Formula & Symmetry & Theory & Result \\
\hline
hexagonal PtThP & P-6m2 & PBEsol & intrinsic (phonon-limited) resistivity along the easy transport direction at room temperature 36.65 μΩ cm; ratio of the largest to the smallest principal resistivity 3.96; resistivity due to phonon scattering at 77 K, calculated with Ziman's formula 15.04 μΩ cm; temperature coefficient of the phonon-limited resistivity at room temperature 0.35 % per K; electron mean free time in the Drude model at room temperature 4.7 fs; unscreened plasma energy ħω_p calculated with the PBEsol functional 3.76 eV \\
cubic Ni₆Fe₂N & Fm-3m & PBEsol & intrinsic (phonon-limited) resistivity along the easy transport direction at room temperature 45.71 μΩ cm; mean current spin polarization ⟨P⟩ (e-ph scattering only) 81 %; magnitude of the average transport spin polarization (electron–phonon scattering only) 81 %; max. current spin polarization P_max over all directions (e–ph scattering only) 81 % \\